compound & system & theory & remark & polarization induced by 1 MV/cm (normal to the film, in the softer sense) [μC/cm²] & energy density stored at 1 MV/cm (normal to the film, in the softer sense) [J/cm³] \\
\hline
(Al, H) co-doped rutile TiO$_{2}$ (1 Ti-site Al and 1 interstitial H in 8 f.u.) & lowest-energy configuration found, (101) film epitaxially strained to IrO$_{2}$, space group P1, ideal rutile axes, single domain at 0 K and constant strain & GGA-PBEsol & the same calculation in r2SCAN+rVV10 missed its lab check; for one orientation of the dopants; the cell is polar, so this may be a frozen ferroelectric's response; r2SCAN+rVV10 missed a lab check of how strain shifts anatase's soft mode; undoped rutile TiO2 comes out much too soft & 15.52 & 6.45 \\
rutile TiO2 with 1 Al for Ti and 1 interstitial H in 8 formula units & lowest arrangement found, (110) film clamped to the lattice of RuO2, space group P1, the ideal rutile cell's axes a ≤ b, single domain at 0 K and fixed strain & DFT-LDA & the same calculation in r2SCAN+rVV10 missed its lab check; the cell is polar, so this may be a frozen ferroelectric's response; r2SCAN+rVV10 missed a lab check of how strain shifts anatase's soft mode; undoped rutile TiO2 comes out much too soft & 14.54 & 7.30 \\